{"formula": "Br4CsGeRb", "sg": "I4mm", "case": "+2% biaxial strain in the (110) plane, other dimensions held", "xc": "GW (G₀W₀@r²SCAN)", "calculated band gap [eV]": 2.39}
{"formula": "Ti2Rh", "sg": "I4/mmm", "case": "-0.5% biaxial strain in the (100) plane", "xc": "SCAN+rVV10", "volume [Å³ per atom]": 14.9}